Calculated properties

Crystal, Symmetry, Case, Method, Remark, Result
α-quartz SiO2(0001) with 9.7 geminal silanols per nm², -, "etch step (*O)SiF3 + HF(g) + MeOH(g) → *OH + CH3OH(g) + SiF4(g) (HF breaking the last Si-O back bond, with MeOH as the proton's relay; once the site has reacted with 1 HF), 1.44 nm² cell", HSE06-D3(BJ)//r2SCAN+rVV10 with a CCSD(T) cluster correction, r2SCAN+rVV10 missed its lab check on barriers, "Ea (from the adsorbed state) 1.35 eV; ΔE‡ measured from the separated reactants 0.11 eV; energy barrier for the back reaction from the adsorbed product complex 0.87 eV; overall energy barrier (largest increase from any state to a subsequent one, including desorption) 1.35 eV"
"hydroxylated monoclinic HfO2(-111), with 2.3 terminal OH and 2.3 bridging OH per nm²", -, "reaction O-H* + O-SiCl3* → (O)2SiCl2* + HCl (later ligand exchange; following O-H* + SiCl4 → O-SiCl3* + HCl; the grafted Si is bonded to two O of the surface), 1.31 nm² cell", transition-state theory on r2SCAN+rVV10, this method missed its lab check on barriers; other bonds change too; the forward barrier counts from a state in which a bond has already changed; the products lie above the transition state; the saddle may be that of another motion, log10(k/s⁻¹) for barrier crossing from an intermediate at 100 °C -2.8; log10(k/s⁻¹) for barrier crossing from an intermediate at 200 °C 0.7; log10(k/s⁻¹) for barrier crossing from an intermediate at 300 °C 3.0; log10(k/s⁻¹) for barrier crossing from an intermediate at 400 °C 4.6
amorphous Ga-Zn-O with Ga:Zn = 2:1, -, "Ga atom (with a share of the trapped electrons; neighbours O at 1.85, 1.92 and 2.05 Å; nearest metal Zn at 2.43 Å; 1.71 Å from the defect) at an O vacancy (charge 0; the missing O was bonded to 2 Ga and 1 Zn; nearest metals Ga at 1.7 Å, Zn at 1.7 Å, Ga at 2.4 Å, Ga at 3.2 Å and Ga at 3.5 Å)", LAK on r2SCAN geometries, such values missed their lab check; a learned potential made the glass, ⁷¹Ga quadrupole coupling C_Q (eQV_zz/h) 30.5 MHz; quadrupolar asymmetry parameter ηQ 0.76
rutile (TiO₂), -, "Hg at the Ti position, net spin 0 μB at charge +2 and 1 μB at charge +1", HSE06 + one-dimensional multiphonon theory, "one charge is never the lowest (negative U); depends on the cell's size; other routes probably dominate; such values missed their lab check badly, and real capture can be far faster", "direct multiphonon electron capture cross-section at room temperature, charge state +2 1.7e-19 cm²; direct multiphonon electron capture cross-section at 150 K, charge state +2 5.5e-20 cm²; direct multiphonon electron capture cross-section at 450 K, charge state +2 6.6e-19 cm²; direct multiphonon electron capture coefficient at room temperature for the defect in charge state +2 2.1e-12 cm³/s; local Arrhenius activation energy of the electron-capture cross-section σn at about 300 K, trap charge +2 before capture 0.07 eV"
interfacial Cr at coincident Ru(0001)/3C-SiC(111) (Si-terminated), -, "substituting for Ru 1.2 Å from the interface plane, one solute atom per 0.76 nm², matched at 4:3 surface cells, rotated by 30°, SiC strained by 1.4% and 1.4%", r2SCAN meta-GGA, "not checked against measurements; an idealized interface, with no sites tried inside the SiC", E_seg vs. substitutional solute in bulk Ru (E_seg < 0: segregation favored) 0.11 eV
amorphous In-Ga-Zn oxide (In:Ga:Zn = 1:1:2), -, "In atom (bonded to 6 O; 2.97 Å from the defect) at interstitial H (charge +1; as a hydroxyl; nearest metals Zn at 2.4 Å, Zn at 2.6 Å, Zn at 2.8 Å, Ga at 2.9 Å and In at 3.0 Å)", r2SCAN meta-GGA, "such values missed their lab check, which had only other elements; a learned potential made the glass; includes a lasting rearrangement of the glass", C_Q(¹¹⁵In) 232 MHz; quadrupolar asymmetry parameter ηQ 0.13
amorphous Ga-Zn-O with Ga:Zn = 1:5, -, "O atom (bonded to 4 Zn; 2.72 Å from the defect) at interstitial H (charge -1; as H on metal; nearest metals Zn at 1.6 Å, Zn at 1.8 Å, Zn at 3.0 Å, Zn at 3.0 Å and Zn at 3.2 Å)", r2SCAN meta-GGA, such values missed their lab check; a learned potential made the glass; usually not the lowest form at this charge, ¹⁷O QCC (C_Q) 1.62 MHz; quadrupolar asymmetry parameter ηQ 0.58
cubic Rh, Fm3̄m, "Cu impurity on the (111) surface, unreconstructed, with the B step (close-packed, with a triangular microfacet), on the vicinal (332) surface with terraces 12.3 Å wide, one Cu per 8.0 Å of step", r2SCAN+rVV10 on rescaled PBEsol geometries, "this method missed its lab check; run without spin, though the metal is nearly magnetic", "E_terrace − E_step (total energies at the most stable site of each kind, positive if the step is preferred) 0.23 eV; shift in step-edge energy per unit length for terrace-to-step transfer of copper -29 meV/Å; log10 enrichment factor of the preferred step site over the preferred terrace site from dilute-limit Boltzmann statistics at 25 °C 3.9; log10 enrichment factor of the preferred step site over the preferred terrace site from dilute-limit Boltzmann statistics at 200 °C 2.5; log10 enrichment factor of the preferred step site over the preferred terrace site from dilute-limit Boltzmann statistics at 400 °C 1.7"
a-In–Ga–Zn–O with cation ratio In:Ga:Zn = 3:2:1, -, "Ga atom (with a share of the trapped electrons; neighbours O at 1.86, 1.89 and 1.92 Å; nearest metal In at 2.62 Å; 2.09 Å from the defect) at an O vacancy holding one H (charge -1; as H on metal; the missing O was bonded to 2 In, 1 Ga and 1 Zn; nearest metals Ga at 2.1 Å, In at 2.1 Å, Zn at 2.5 Å, In at 2.5 Å and In at 3.6 Å)", r2SCAN meta-GGA, "not checked against measurements; a learned potential made the glass; metals trap two of the electrons, and in HSE06 such forms are almost never as stable as charge +1; includes a lasting rearrangement of the glass; without the cell's charged background, about 0.2 eV higher per unit of positive charge; with the core hole its sign may differ", "Ga 1s binding energy shift in the initial-state approximation, relative to the Ga mean in the pristine film 0.28 eV; initial-state Ga 1s core-level binding energy shift relative to the same atom in the defect-free structure 0.36 eV"
aluminum arsenide AlAs, -, "complex formed by Be at the Al position and an As vacancy, charge +2, C3v symmetry, local vibrational mode: the highest of 2 found about its light atoms, 2-fold degenerate", RPBE at r2SCAN's lattice, -, "harmonic mode frequency ω (64-site supercell, Brillouin zone sampled at one point) 587 cm^-1"
a-In–Ga–Zn–O with cation ratio In:Ga:Zn = 5:1:6, -, "O atom (bonded to 1 In and 3 Zn at 1.93 to 2.16 Å) (the higher in coupling of 2 such), defect-free, quenched sample 6", LAK on r2SCAN geometries, such values missed their lab check; a learned potential made the glass, ¹⁷O QCC (C_Q) 2.33 MHz
Ru(dmbd)(CO) adsorbed on Al/Ru-terminated RuAl(110), -, "dmbd: 2,3-dimethylbutadiene", RPBE//rev-vdW-DF2, the same calculation in rev-vdW-DF2 missed its lab check, "formation energy taking Ru(s), CH₄(g), H₂O(g) and H₂(g) as the reference states 7.82 eV"
"Co/Mo(110), single adatom at a close-packed step", -, -, transition-state theory on r2SCAN+rVV10, this method missed its lab check on barriers; the search for paths was incomplete; a saddle lies slightly off the traced path; functionals disagree on its spin; the slab's magnetism may be an artefact, "hopping rate per path along the step edge, at its foot, at 25 °C 260000 s⁻¹; hopping rate per path along the step edge, at its foot, at 100 °C 6.6e+06 s⁻¹; hopping rate per path along the step edge, at its foot, at 250 °C 2.6e+08 s⁻¹; hopping rate per path along the step edge, at its foot, at 400 °C 2e+09 s⁻¹"
"aqueous SiF₃-OSi(OH)₃ + F⁻ reaction (Si–O cleavage, SiO₂ cluster model)", -, "2 further explicit waters, etchant at 1 mol/L, associative path", LC-ωPBE-D3(BJ)/SMD//B3LYP-D4, "this method missed its lab check; in ωB97M-V/SMD it lies below a neighboring minimum, so is no barrier from that side", ΔG‡ of TS4 (Si–O bond scission) measured from the separated reactants at 25 °C -14.4 kJ mol⁻¹
"metal–ferroelectric–metal stack (P4mm PbTiO₃ (001) film, NiAl (001) electrodes with Ni termination, short-circuited)", -, "16 cation planes thick, ending in TiO2 below and PbO above, CsCl-type NiAl strained to fit the film, abrupt single-domain model", r2SCAN+rVV10, not checked against measurements, "second in-plane principal strain ε2 of the electrode lattice-matched to the film (tension positive) -4.0 %; higher principal misfit strain in the electrode fitted to the film (+ tensile, − compressive) -4.0 %"
Au_Ti in a-TiN, -, mean over sites, r2SCAN meta-GGA, not checked against measurements; a learned potential made the glass; some hops differ from the host atom's; some hops don't start from their lowest state; only 2 sites gave a value; sites were chosen for an easy hop of the host's atom, binding energy to a neighboring Ti vacancy (positive = attractive) -0.17 eV
monoclinic ZrO₂, P2₁/c, "complex formed by Ta at the Zr position and a native O interstitial, charge -1, atom: Zr with 8 O at 2.05 to 2.40 Å, 2.3 Å from the defect", PBEsol ΔSCF on r2SCAN geometries, "such values missed their lab check, which had only other elements", Zr 3d XPS chemical shift relative to the defect-free host -0.23 eV
amorphous In-Ga oxide (In:Ga = 1:5), -, "Ga atom (bonded to 4 O; 2.84 Å from the defect) at an O vacancy holding one H (charge -1; as H on metal; the missing O was bonded to 3 Ga; nearest metals Ga at 1.7 Å, Ga at 1.8 Å, Ga at 2.2 Å, In at 3.2 Å and Ga at 3.4 Å)", r2SCAN meta-GGA, "such values missed their lab check; a learned potential made the glass; metals trap two of the electrons, and in HSE06 such forms are almost never as stable as charge +1", ⁷¹Ga quadrupole coupling C_Q (eQV_zz/h) -18.4 MHz; quadrupolar asymmetry parameter ηQ 0.58
3C-SiC, F4̄3m, "complex formed by a C-on-Si antisite defect and a C-on-Si antisite defect, 3C polytype, charge +1, spin 1/2, about Cs symmetry, nucleus: Si with 4 C at 1.88 to 1.92 Å, 4.3 Å from the atom with the most spin", HSE06 hybrid DFT, -, Voronoi spin population of the atom 0.011 electrons; s-orbital spin population in the atom's PAW sphere 0.002 electrons; atomic p spin population ρp (PAW sphere) 0.005 electrons; atomic d spin population ρd (PAW sphere) 0.001 electrons
reaction AlH3(N(CH3)3)* → AlH2(N(CH3)3)* + H* on Al-terminated θ-CuAl2(001) precovered with 2.2 hfac per nm², -, "1.83 nm² cell, hfac: hexafluoroacetylacetonate", RPBE//rev-vdW-DF2, "the layer has a lower arrangement that the search missed; counts from the reactant's rearranged layer; the top may be too high, as its layer is in a higher form than the reactant's; the search may have missed a lower arrangement of the layer", ETS − E(gas-phase reactant) 0.06 eV
β-Si₃N₄, -, "complex formed by Ge at the Si position and P at the Si position, net spin 1 μB at charge 0 and 0 μB at charge -1, in a metastable form at charge 0", HISS, one charge is never the lowest (negative U); it has rearranged away from the named sites; one vibration describes it poorly; such values missed their lab check, "Huang–Rhys factor in charge state 0, starting from the geometry of charge state -1 29; effective vibrational quantum ħΩ at charge 0 along the generalized coordinate Q between charge states 0 and -1 68 meV; Huang–Rhys factor in charge state -1, starting from the geometry of charge state 0 69; effective vibrational quantum ħΩ at charge -1 along the generalized coordinate Q between charge states 0 and -1 46 meV; PL band width W(0 K) for hole capture by the -1 state 0.55 eV"
CuInP₂S₆-type monolayer of CuInP₂Se₆, -, "at +2% biaxial strain, relaxed from a polar start, dipole pointing up", DFT-LDA, the same calculation in r2SCAN+rVV10 missed its lab check, Δz of the mobile cation above the central plane 1.300 Å
exchange reaction WH₃Cl₃(g) + AlH₃(g) → WH₄Cl₂(g) + AlH₂Cl(g), -, -, ωB97X-D3(BJ), -, "r(W–Cl) of the reacting bond in the first reactant 2.26 Å; Mayer bond order of the reacting W-Cl bond in the first reactant 1.15; q(W) (Hirshfeld, reactant 1) 0.44 e; length of the reacting Al–H bond in the second reactant 1.59 Å; Mayer bond order of the reacting Al-H bond in the second reactant 0.95; Hirshfeld charge on Al in the second reactant 0.49 e"
reaction Al(dmap)(CH3)2* → Al(dmap)(CH3)* + CH3* on Al-terminated NiAl(100), -, dmap: 1-dimethylamino-2-propoxide, r2SCAN+rVV10//rev-vdW-DF2, this method puts whole depositions too far uphill, ΔEr (each adsorbed species calculated separately) -0.33 eV